Simulation summary

At the r²SCAN level, ordered Mo0.5W0.5O3 [P2_1/m] (periodic 2/2 multilayer) shows a density of 5.554 g/cm³, a mean distance to the nearest neighbour of 1.805 Å, a lattice constant a of 4.036 Å, a lattice constant b of 5.277 Å, a lattice constant c of 10.55 Å and a β of the conventional cell of 90.01 °. At the GGA-PBE level, EuCd2SbAs [P-3m1] (periodic 2/2 multilayer) shows a density of 6.832 g/cm³, a mean distance to the nearest neighbour of 2.906 Å, a lattice constant a of 4.648 Å, a lattice constant c of 14.90 Å, a mean distance from As to its 7 nearest neighbours of 2.963 Å and a mean distance from Sb to its 7 nearest neighbours of 3.079 Å.